| compound | case | theory | remark | initial-state Bader charge of O (no core hole) [e] | Bader charge on O in the core-hole state, including the charge of the hole [e] | initial-state O 1s CLS range over like atoms (max − min) [eV] |
|---|---|---|---|---|---|---|
| amorphous SiO2 with 4.1 OH per nm² | surface O atom (bonded to Si, and to Ga of the adsorbate; 0.6 Å below the adsorbate-free surface's top heavy atom; one of 2 alike) beside the adsorbed product of the step O-H* + (O)2GaEt* → (O)3Ga* + C2H6 (earlier: GaEt3 binds at O-H and loses Et as C2H6, then the grafted group loses Et as C2H6 to another O-H), coverage 0.69 per nm² | r2SCAN on r2SCAN+rVV10 geometries | one small patch, and a learned potential made the glass; the surface is metastable, as it has a lower form; the product may have lower forms | -1.42 | -0.80 | 0.06 |